Calculated properties

We ran DSH on the magnesium aluminum bismuth oxide Mg2AlBiO6 (space group R3, #146) and found that its threshold energy for strong absorption (10 per micrometer) is 4.191 eV, its reflectance at 589 nm is 12.26 %, its real part of the complex refractive index at 589 nm is 2.078, its imaginary part of the refractive index at 589 nm is 0.000, its real part of the complex refractive index at 193 nm is 1.723 and its imaginary part of the refractive index at 193 nm is 0.711.
We ran PET-OMat-S (machine-learned potential) on the Co-Cu compound CoCu2 (space group P-3m1, #164) (-1.5% biaxial strain in the (0001) plane) and found that its cell volume per atom is 11.2 Å3/atom.
When the Cd-Sc-Au compound CdScAu (space group P-62m, #189) is calculated with PBEsol (remark: without LO-TO splitting), the highest-frequency Γ mode without LO–TO splitting is 204 cm^-1.
We ran HSE06 on Ba1 Ge1 Na2 S1 Se3 (space group Cmc2_1, #36) and found that its E − E(Cm ordering) is -2.067 meV/atom.